Calculated properties

The Mg self-interstitial in ordered Mg0.5Zn0.5Se (space group Pmn2_1, orthorhombic) was studied in r²SCAN+rVV10 with HSE06 band edges (remark: further charges may be stable), where its number of unpaired electrons in the +2 charge state equals 0.00 and its number of unpaired electrons in the +1 charge state equals 1.

Within r²SCAN with HSE06 band edges, substitutional Ce on the Ca site in Ca2LaNbO6 (space group Pc, monoclinic) (site 2a at 0.23 0.25 0.75) (remark: further charges may be stable) is found to have a spectral width of the emission at T = 300 K (h⁺ capture, initial q = +1) of 0.69 eV.

Within r²SCAN, a neutral Sc vacancy in L12 ScAl3 (space group Pm-3m, cubic) (Sc-rich) is found to have an energy of formation of 2.5 eV.

A configurationally random alloy of Ta0.5Zr1.5Si (space group I4/mcm, tetragonal) was studied in r²SCAN, where its formation energy per atom equals -0.8 eV atom⁻¹.

zinc-blende CdSe(1 0 0) (space group F-43m, cubic) (outermost layer a half layer of Cd, subsurface Se, from the bulk band edges) was studied in r²SCAN+rVV10, where its ionization potential (IP) equals 5.7 eV. As measured, CdSe (wurtzite, P63mc) has an ionisation energy of 6.5 eV.

Within r²SCAN with HSE06 band edges, substitutional Er on the Zn site in ZnGeO3 ilmenite (in the growth that favours it most) is found to have a formation energy at the VBM for charge state +1 of -2.17 eV and a formation energy at the VBM for charge state 0 of 2.23 eV.

Al vacancy in InAlTe3 (space group Cc) (in the growth that favours it most) was studied in r²SCAN+rVV10 with HSE06 band edges, where its formation energy at the VBM for charge state +1 equals 1.16 eV, its formation energy at the VBM for charge state 0 equals 1.36 eV, its formation energy at the VBM for charge state -1 equals 1.85 eV, its formation energy at the VBM for charge state -2 equals 2.90 eV and its formation energy at the VBM for charge state -3 equals 4.21 eV.

Within r²SCAN, a neutral Fe vacancy in YFe4Ge2 (space group P4_2/mnm, tetragonal) (Fe-rich) is found to have an energy of formation of 1.2 eV.

Interstitial Pt diffusion in MgO (space group Fm-3m, cubic) (rock-salt, charge state +2) was studied in r²SCAN, where its 3D migration barrier equals 0.80 eV.

Ba3TaO6(0 0 1) (space group C2/m, monoclinic) (outermost layer a half layer of O, subsurface Ba) was studied in r²SCAN, where its work function Φ equals 4.2 eV.

S vacancy in Ga3Al2P3S3 (space group Pmm2) (site 1b at 0 0.5 0.22) was studied in r²SCAN with HSE06 band edges (remark: further charges may be stable), where its emission bandwidth at 300 K for electron capture by a center of charge +2 equals 0.52 eV.

Zn on Si's site next to interstitial C in diamond cubic Si (space group Fd-3m) was studied in HSE (remark: Zn_Si–C_i can rearrange into a lower defect; shallow levels aren't counted), where its q_min (most negative stable charge) equals -2 e.

Cu2Al2Te3S(1 1 -1) (space group C2, monoclinic) (outermost layer Cu, subsurface Te, from the bulk band edges) was studied in r²SCAN+rVV10, where its ionization potential (IP) equals 5.2 eV.

Within r²SCAN+U, rock-salt NiO(1 0 0) (outermost layer NiO, subsurface NiO) is found to have a site-projected magnetic moment of the outermost Ni atoms of 1.65 Bohr magnetons.

Within r²SCAN, the (10-1) surface of SnRuTe (space group P21/c) (ending in Sn over Te) is found to have a calculated surface band gap of 0.11 eV.

Within r²SCAN+U, the (0001) surface of NiSnTeO6 (space group P-31c) (ending in half a plane of Sn over 3 O, from the bulk band edges) is found to have an ionization potential (IP) of 7.2 eV.

MgGeF6(01-12) (space group R-3, rhombohedral) (outermost layer F, subsurface 2 F) was studied in r²SCAN, where its vertical relaxation of surface fluorine (negative towards the centre of the slab) equals 0.06 Å.

The (001) surface of ZnMnCrS4 (space group Imma) (ending in Cr2S4 over Zn and, on the other side, ending in Zn over 2 S) was studied in r²SCAN, where its mean E_surf equals 0.63 J m⁻² and its half the trace of the mean surface stress tensor (tensile positive) equals 0.6 N/m.

Within HSE, a Be–Sc defect pair (Be_Si–Sc_Si) in 4H-SiC (remark: Be_Si–Sc_Si can rearrange into a lower defect) is found to have a transition level ε(0/-) measured from the VBM of 0.42 eV, a transition level ε(0/-) measured down from the CBM of 2.72 eV, a transition level ε(-/2-) measured from the VBM of 1.28 eV, a transition level ε(-/2-) measured down from the CBM of 1.86 eV, a transition level ε(2-/3-) measured from the VBM of 2.04 eV and a transition level ε(2-/3-) measured down from the CBM of 1.10 eV.

Within r²SCAN+U, MnHP2O7(0 0 1) (space group P2_1/c, monoclinic) (outermost layer Mn, subsurface HO4) is found to have a vertical relaxation of surface manganese (negative towards the centre of the slab) of -1.24 Å.

Substitutional Al on the Hf site in HfOS (space group P2_13, cubic) (in the growth that favours it most) was studied in r²SCAN with HSE06 band edges (remark: further charges may be stable), where its formation energy at the VBM for charge state 0 equals 2.98 eV and its formation energy at the VBM for charge state -1 equals 3.81 eV.

Within HSE, In on Cd's site in chalcopyrite CdGeP2 (space group I-42d) is found to have a transition level ε(+/0) measured from the VBM of 1.67 eV and a transition level ε(+/0) measured down from the CBM of 0.00 eV. When CdGeP2 (I-42d) is measured, the defect level below the conduction band is 0.25 eV (for In, 2.4 to 300 K, donor, transport).

ordered Zr0.75Ti0.25Zn2(01-12) (space group R3m, rhombohedral) (outermost layer 6 Zn, subsurface 2 Zr) was studied in r²SCAN, where its work function Φ equals 4.6 eV.

A configurationally random alloy of Ba5Nb3TaO15 (space group P-3m1, trigonal) was studied in r²SCAN, where its cell volume per atom equals 14 A^3/atom.